First-principles data

optB88-vdW on rev-vdW-DF2 geometries predicts that an ordered monolayer of the thiol C18H38S (R-SH → RS* + H*, R = octadecyl, H* on a surface anion) on unmodified RuO2 (110) surface (remark: this kind of calculation missed its lab check; r2SCAN+rVV10's magnetism here may be an artefact; at one density or more, without spin, though the layer may be magnetic) has a grafting density giving the lowest per-molecule energy (of 2.55, 3.4 and 5.1) of 2.55 molecules/nm².
r2SCAN ΔSCF predicts that an O atom (neighbours Ga at 1.78 Å (which has 4 O), Ga at 1.86 Å (4 O), Ga at 2.10 Å (5 O); 2.37 Å from the defect) at an O vacancy holding one H (charge +1; as H on metal; the missing O was bonded to 3 Ga; nearest metals Ga at 1.9 Å, Ga at 2.2 Å, Ga at 2.2 Å, Ga at 3.2 Å and Ga at 3.4 Å) in amorphous Ga2O3 (remark: not checked against measurements; a learned potential made the glass; without the cell's charged background, about 0.2 eV higher per unit of positive charge) has an O 1s XPS binding energy shift vs. the mean over O atoms in the defect-free film of 0.24 eV.
DFT-HSE06 predicts that the point defect Pt_Zr in monoclinic zirconia [P21/c] (spin-polarized, total moment 0 μB at charge state -2 and 1 μB at charge state -3) (remark: one charge is never the lowest (negative U); such values missed their lab check) has an energy released on relaxing charge state -2 from the equilibrium geometry of charge state -3 to its own of 1.61 eV, a Huang–Rhys factor in charge state -2, starting from the geometry of charge state -3 of 32, an effective phonon energy at charge -2, -2/-3 configuration coordinate of 47 meV and an effective phonon energy at charge -3, -2/-3 configuration coordinate of 37 meV.
r2SCAN+rVV10 gives the reaction Zn-O + NH3 → Zn-NH2 + H-O of one molecule with one Zn-O bond in amorphous InGaZnO4 (at one 1.95 Å bond picked for a low transition state and for a low product, with the attacked Zn bonded to 4 O, and the leaving O to 2 Zn, 1 Ga and 1 In at angles of 90°, 104° and 157° to the bond, with the molecule beside it, before it reacts) (remark: a learned potential made the glass; other bonds change too) a Bader charge on the attacked Zn atom of 1.29 e, a Bader charge on the leaving O atom of -1.30 e, a net Bader charge on the reacting molecule's N of -1.32 e and a Bader charge on the transferred H atom of 0.47 e.